Pd5GaP (P4/mmm), (101) surface, ending in half a plane of Pd over Pd and Pd by r²SCAN → direction-averaged surface stress (tensile positive) 1.7 N/m
Y₆PdZn₅ (Immm, orthorhombic), (100) slab, Y₆PdZn₅-terminated, with Y₆PdZn₅ beneath by r²SCAN → direction-averaged surface stress (tensile positive) 1.1 N/m
AgCuZrTe3 (C2/m), (100) surface, ending in Cu over Te by r2SCAN+rVV10 → direction-averaged surface stress (tensile positive) -0.3 N/m
MgNb₂O₆ (P4₂/mnm, tetragonal), (110) slab, terminated by 2 O, with O beneath by r²SCAN → direction-averaged surface stress (tensile positive) 0.5 N/m
Mn₄CoAl₅ (P4/mmm, tetragonal), (105) slab, Mn₄CoAl₅-terminated, with Mn₄CoAl₅ beneath by r²SCAN → direction-averaged surface stress (tensile positive) 0.7 N/m
Tl2PdSe2 (Pbam), (100) surface, ending in Tl over Se and Pd by r2SCAN+rVV10 → direction-averaged surface stress (tensile positive) 0.6 N/m
CaCu₂P₂ (I4/mmm, tetragonal), (101) slab, terminated by a half layer of Ca, with Cu beneath by r²SCAN → direction-averaged surface stress (tensile positive) 0.6 N/m
SrCuSb (P6₃/mmc, hexagonal), (101̄2) slab, CuSb-terminated, with 2 Sr beneath by r2SCAN+rVV10 → direction-averaged surface stress (tensile positive) 0.1 N/m
Pt₃In₇ (Im3̄m, cubic), (100) slab, terminated by a half layer of In, with PtIn₄ beneath by r²SCAN → direction-averaged surface stress (tensile positive) 0.5 N/m
Ca4(CN2)N2 (Pnma), (102) surface, ending in N (out of CaN2) over C (out of CaC), Ca (out of CaC), CaN, CaCN2, CaN (out of CaN2) and N by r²SCAN → direction-averaged surface stress (tensile positive) 0.4 N/m
Ca₃Cu₂O₅ (Immm, orthorhombic), (001) slab, O-terminated, with Ca beneath by r²SCAN → direction-averaged surface stress (tensile positive) 2.2 N/m
CePd₂As₂ (I4/mmm, tetragonal), (001) slab, terminated by a half layer of Ce, with As beneath by r²SCAN → direction-averaged surface stress (tensile positive) 1.4 N/m
MnAu (P4/mmm), (001) surface, ending in half a plane of Au over Mn by r²SCAN → direction-averaged surface stress (tensile positive) 1.6 N/m
Na₂Ir(OH)₆ (P1̄, triclinic), (010) slab, H-terminated, with O beneath by r2SCAN+rVV10 → direction-averaged surface stress (tensile positive) 0.2 N/m
Ir₂Zn₂B (Cmcm, orthorhombic), (010) slab, terminated by 2 Zn, with Zn beneath by r²SCAN → direction-averaged surface stress (tensile positive) 1.3 N/m
Sr₃Ru₄Ga₄ (I4̄3m, cubic), (110) slab, terminated by a half layer of Sr, with Ga beneath by r²SCAN → direction-averaged surface stress (tensile positive) 0.9 N/m